Computed values

When K2PuCl6 in C2/m is calculated with DFT-r2SCAN, the theoretical band gap is 0.86 eV.
When CaIr2Sn7 in I4/mmm is calculated with MS-PBEl, the theoretical band gap is 0.00 eV.
We ran DFT-r2SCAN on NiAgCu5 in R3m ((0001) biaxial strain, ε = +1%) and found that its lattice constant a is 2.625 Å, its lattice constant c is 43.49 Å, its density is 9.299 g/cm³, its mean distance to the nearest neighbour is 2.516 Å, its shortest distance from Ni to its first shell of neighbours is 2.467 Å and its longest distance from Ni to its first shell of neighbours is 2.703 Å.
We ran DFT-PBEsol on FeRh4AuGa2 in P4/mmm ((001) biaxial strain, ε = +1.5%) and found that its energy relative to the unstrained cell is 0.621 meV/atom and its mean in-plane stress, positive in tension is 0.113 GPa.
We ran DFT-PBEsol on KMgSbBr2Cl4 in C2 and found that its hole mass (harmonic mean over directions) is 2.791 m_e.
We ran PET-OMat-S (machine-learned potential) on W3Ta2TiAl2 in Pm and found that its formation energy is -0.13 eV/atom.
We ran DFT-r2SCAN on Ti2Fe3Al in P4/mmm (uniaxial strain ∥ [001]: +2%) and found that its lattice constant a is 2.902 Å, its lattice constant c is 8.846 Å, its density is 6.471 g/cm³, its mean distance to the nearest neighbour is 2.514 Å, its shortest distance from Al to its first shell of neighbours is 2.526 Å and its longest distance from Al to its first shell of neighbours is 2.902 Å.
We ran r2SCAN+D3(BJ) on 6R-tantalum disulfide (+2.4% shear deformation between [11-20] and [0001]) and found that its theoretical band gap is 0.00 eV.